Task: estimate the r2SCAN result for yttrium iron gallium boride (YFe2Ga2B) [P4/mmm].
Answer: Y 4d PDOS per atom integrated over occupied states 2.1, Y 4d-band center vs. EF (occupied states) -2.71 eV, Fe 3d PDOS per atom integrated over occupied states 6.8, Fe 3d-band center vs. EF (occupied states) -2.64 eV, Ga 4s PDOS per atom integrated over occupied states 1.1 and Ga 4s-band center vs. EF (occupied states) -7.14 eV